4H-SiC (No. 186), La on the Si site, 4H, Si(k) site, q = -1, defect concentration 1×10²⁰ cm⁻³, free-carrier scattering neglected, directionally averaged by r²SCAN + T-matrix and Boltzmann transport (remark: this method missed its lab check on dopants that give free carriers; the defect's scattering is probably a little low) -> reduction of the lattice thermal conductivity at 300 K 70 %, added thermal resistivity at 300 K 5.4 m K/kW